Simulation summary

Ni(111)/wz-Al₀.₇₅Sc₀.₂₅N(0001)/Ni(111) heterostructure under short-circuit conditions, film: 8 cation layers, single domain, alloy ordering: zigzag minority-cation chains, electrodes: FCC Ni strained to film, interfaces: abrupt by r2SCAN+rVV10 (remark: this method missed its lab check; includes any change in the interface's bonding) → electron barrier with polarization pointing away from the electrode minus that with it pointing toward the electrode -0.28 eV, n-type SBH difference between polarization states (away from minus toward the electrode, scaled to large film thickness) -0.28 eV, effective screening length λ_eff -0.011 Å
Al(111)/wz-Al₀.₆₇Sc₀.₃₃N(0001)/Al(111) heterostructure under short-circuit conditions, 8 cation planes thick, ordered alloy with zigzag chains of the rarer cation, fcc Al strained to fit the film, abrupt single-domain model, with 1/3 N removed for each outermost cation at its top interface, at the top electrode by r2SCAN+rVV10 (remark: this method missed its lab check; an electrode reconstructed; includes any change in the interface's bonding) → electron barrier with polarization pointing away from the electrode minus that with it pointing toward the electrode 0.25 eV, n-type SBH difference between polarization states (away from minus toward the electrode, scaled to large film thickness) 0.25 eV, effective screening length λ_eff 0.010 Å
a shorted capacitor of polar (Pca21) Hf0.5Zr0.5O2 (001) between Ti-ended TiN(111) electrodes, 8 cation planes thick, ordered alloy, rock-salt TiN strained to fit the film, abrupt single-domain model, polarization counted from cubic fluorite, with 1/2 O removed for each outermost cation at its top interface, at the top electrode by PBEsol on r2SCAN+rVV10 geometries (remark: the same calculation in r2SCAN+rVV10 missed its lab check; includes any change in the interface's bonding) → electron barrier with polarization pointing away from the electrode minus that with it pointing toward the electrode 0.34 eV
slab of hexagonal wurtzite Al₀.₆₇Sc₀.₃₃N(0001) in contact on both sides with the B-terminated surface of short-circuited TiB₂(0001) electrodes, TiB₂ of AlB₂ structure type constrained to the film's in-plane cell, ordered alloy 8 cationic layers thick with minority cations along zigzag chains, one domain, sharp interfaces by RPBE on r2SCAN+rVV10 geometries (remark: the same calculation in r2SCAN+rVV10 missed its lab check; the electrode is strained by up to 6.8%; an electrode reconstructed; includes any change in the interface's bonding) → electron barrier with polarization pointing away from the electrode minus that with it pointing toward the electrode -1.33 eV
a shorted capacitor of polar (Pca21) HfO2 (001) between Cu(111) electrodes, 8 cation planes thick, fcc Cu strained to fit the film, abrupt single-domain model, polarization counted from cubic fluorite by PBEsol with a finer k-mesh on r2SCAN+rVV10 geometries (remark: the same calculation in r2SCAN+rVV10 missed its lab check; the electrode is strained by up to 5.3%; includes any change in the interface's bonding) → electron barrier with polarization pointing away from the electrode minus that with it pointing toward the electrode -0.23 eV
ferroelectric o-phase (Pca21) Hf₀.₅Zr₀.₅O₂ (001) layer between two grounded Mo-terminated MoN (0001) contacts, film thickness 8 cation planes, chemically ordered alloy, NiAs-structured MoN strained in-plane to match the film, atomically sharp interfaces, single-domain state, P measured from cubic fluorite by r2SCAN+rVV10 (remark: this method missed its lab check; the electrode is strained by up to 8.1%; includes any change in the interface's bonding) → electron barrier with polarization pointing away from the electrode minus that with it pointing toward the electrode -0.75 eV, n-type SBH difference between polarization states (away from minus toward the electrode, scaled to large film thickness) -0.63 eV, effective screening length λ_eff -0.051 Å
Mo(110)/wz-Al₀.₆₇Sc₀.₃₃N(0001)/Mo(110) heterostructure under short-circuit conditions, 8 cation planes thick, ordered alloy with zigzag chains of the rarer cation, bcc Mo strained to fit the film, abrupt single-domain model, with 2/3 N added for each outermost cation at its top interface, at the bottom electrode by LDA on r2SCAN+rVV10 geometries (remark: the same calculation in r2SCAN+rVV10 missed its lab check; an electrode reconstructed; includes any change in the interface's bonding) → electron barrier with polarization pointing away from the electrode minus that with it pointing toward the electrode -0.25 eV
polar Pca2_1 Hf₀.₅Zr₀.₅O₂(001) slab between the (110) faces of two molybdenum electrodes shorted together, 8 cation planes thick, ordered alloy, bcc Mo strained to fit the film, single domain, polarization counted from cubic fluorite, with Si in place of all the outermost cations at its top interface, at the top electrode by PBEsol with a finer k-mesh on r2SCAN+rVV10 geometries (remark: the same calculation in r2SCAN+rVV10 missed its lab check; an interface reacted; includes any change in the interface's bonding) → electron barrier with polarization pointing away from the electrode minus that with it pointing toward the electrode 0.55 eV
shorted ferroelectric capacitor with P4mm BaTiO₃(001) meeting the terminal Ru plane of RuAl(001) at both interfaces, single-domain BaO-terminated slab, 17 cation layers thick, CsCl-type RuAl constrained to the slab's in-plane lattice, abrupt contacts by spin-polarized r2SCAN+rVV10 on geometries relaxed without spin (remark: the same calculation in r2SCAN+rVV10 missed its lab check; the electrode is strained by up to 5.9%; carriers spilled into the film in r2SCAN+rVV10, so barriers and fields reflect a pinned band edge, not the interface; includes any change in the interface's bonding) → electron barrier with polarization pointing away from the electrode minus that with it pointing toward the electrode 0.19 eV
a shorted capacitor of polar (Pca21) Hf0.5Zr0.5O2 (111) between Ru(0001) electrodes, 6 cation planes thick, ordered alloy, hcp Ru strained to fit the film, abrupt single-domain model, polarization counted from cubic fluorite by LDA on r2SCAN+rVV10 geometries (remark: the same calculation in r2SCAN+rVV10 missed its lab check; includes any change in the interface's bonding) → electron barrier with polarization pointing away from the electrode minus that with it pointing toward the electrode -0.18 eV
short-circuited VN(001)/PbTiO₃(001)/VN(001) heterostructure with PbTiO₃ in the tetragonal P4mm phase, 17 cation planes thick, ending in PbO, rock-salt VN strained to fit the film, abrupt single-domain model by r2SCAN+rVV10 (remark: this method missed its lab check; the electrode is strained by up to 5.3%; carriers spilled into the film in r2SCAN+rVV10, so barriers and fields reflect a pinned band edge, not the interface; includes any change in the interface's bonding) → electron barrier with polarization pointing away from the electrode minus that with it pointing toward the electrode -0.07 eV, n-type SBH difference between polarization states (away from minus toward the electrode, scaled to large film thickness) -0.07 eV, effective screening length λ_eff -0.003 Å
short-circuited SrVO₃/PbTiO₃/SrVO₃ (001) capacitor with a tetragonal P4mm film and SrO-terminated electrodes, 17 cation layers, TiO₂-terminated, cubic perovskite SrVO₃ strained to match the film, abrupt interfaces, single domain by r2SCAN+rVV10 (remark: this method missed its lab check; sensitive to spin; carriers spilled into the film in r2SCAN+rVV10, so barriers and fields reflect a pinned band edge, not the interface; includes any change in the interface's bonding) → electron barrier with polarization pointing away from the electrode minus that with it pointing toward the electrode 1.37 eV, n-type SBH difference between polarization states (away from minus toward the electrode, scaled to large film thickness) 1.99 eV, effective screening length λ_eff 0.096 Å